## okayamalite (Ca₂B₂SiO₇), -2% uniaxial strain along [100]
r²SCAN results
theoretical band gap: 6.63 eV

## Ta₂Si (I4/mcm), +0.8% uniaxial strain along [110]
rev-vdW-DF2 results
theoretical band gap: 0.00 eV
observed: unstrained Ta2Si (I4/mcm): band gap = 0 eV (metallic, no gap)